DFT results

We ran r2SCAN meta-GGA on Sr4Ca11VO16 [I4/mmm] (remark: the magnetic order is undecided) and found that its max. atomic moment is 2.34 Bohr magnetons, its saturation magnetization is 0.08 T and its energetic preference for ferromagnetism over the lowest-lying alternative ordering is 0.0 meV per magnetic atom. When BaLi₂GeO₄ [I-42m] is calculated with HSE06+D3, the magnetic moment is 0.00 μB per atom. We ran HSE06 hybrid DFT on cryolite-type CuNa₃F₆ [P2₁/c] and found that its calculated Eg is 4.28 eV. When AuBaO₂ [C2/m] is calculated with r2SCAN meta-GGA, the magnetic moment is 0.00 μB per atom. When a (001)-oriented surface of IrTh₃Te₂ [C2/m] (sites: 1) is calculated with RPA, on RPBE's structures, the H adsorption energy (RPA) is -0.80 eV. We ran r2SCAN meta-GGA on Cu₃CsO₂ [P-3m1] and found that its magnetic moment is 0.00 μB per atom. When ScCoGe [P-62m] is calculated with r2SCAN meta-GGA, the density ρ is 6.26 g/cc, the energy relative to competing phases is 19 meV atom⁻¹, the atomization energy per atom is 4.87 eV/atom and the DOS(EF) is 0.26 per eV per atom. When the (100) surface of HfTiSe4 [P2/m] is calculated with r²SCAN+rVV10, the valence band maximum below the vacuum level is 5.59 eV. We ran the study of adsorption in HSE06 (starting from r²SCAN's structures) on a (10-14)-oriented surface of HfYN₂ [R-3m] and found that its energy of hydrogen adsorption with the Heyd–Scuseria–Ernzerhof (HSE06) functional is -0.29 eV. We ran r2SCAN meta-GGA on CaB2O4 [P21/c] and found that its formation enthalpy is -2.91 eV/atom. Measurements on CaB2O4 (orthorhombic) find a formation enthalpy of -2077 kJ/mol (298 K). When SnRb₂As₂ [Ibam] is calculated with r²SCAN+rVV10, the modulus of rigidity is 7 GPa and the elastic modulus is 19 GPa. We ran r2SCAN meta-GGA on PdSbTe [P213] and found that its K0 is 85 GPa. When a vanadium substitutional on Al in AlGa₃N₄ [Pm] is calculated with the study of a defect in HSE06 (with r²SCAN's lattice and size correction), the donor level below the CBM (HSE06) is 1.86 eV and the HSE06 depth of the defect's deepest level from the nearer band edge is 1.86 eV. We ran HSE06 hybrid DFT on CrTe₇S₈O₃₂ [P1] and found that its calculated Eg is 1.92 eV. When germanium dissolved at low concentration in Ti₅Al₂N₃ [R-3m] is calculated with r2SCAN meta-GGA, the solution energy of Ge relative to its pure element is -0.82 eV, the solution energy of Ge at the solubility limit is 0.23 eV and the ΔV_rel(Ge) is -2.6 Å^3. When a (105)-oriented surface of Ni₂PrSi₂ [I4/mmm] (non-spin-polarized) is calculated with r2SCAN meta-GGA, the workfunction is 3.63 eV. When Pt3Ge [I4/mcm] is calculated with r2SCAN meta-GGA, the magnetic moment is 0.00 μB per atom. When Ga₆Y₂Ca [P6/mmm] is calculated with r2SCAN meta-GGA, the magnetic moment is 0.00 μB per atom. We ran r2SCAN meta-GGA on Ga₄PbO₇ [Pmn2₁] and found that its V/N is 14.5 Å³ per atom. We ran r²SCAN+U+rVV10 on a (100)-oriented surface of normal spinel Al₂MgO₄ and found that its valence band maximum below the vacuum level is 6.54 eV. When Nb6RuPd [Pm-3] is calculated with DFT (PBEsol), the calculated Eg is 0.00 eV. When V₂O₁₁Se₂ [P2₁/c] is calculated with r2SCAN meta-GGA, the formation enthalpy is -1.43 eV/atom. When W₂DyLiO₈ [P2/c] is calculated with r2SCAN meta-GGA, the density ρ is 7.60 g/cc and the energy relative to competing phases is -16 meV atom⁻¹. When the (021) surface of V20GaSi4C7 [Cmm2] is calculated with r2SCAN meta-GGA, the surface energy per unit area is 2.75 J/m2.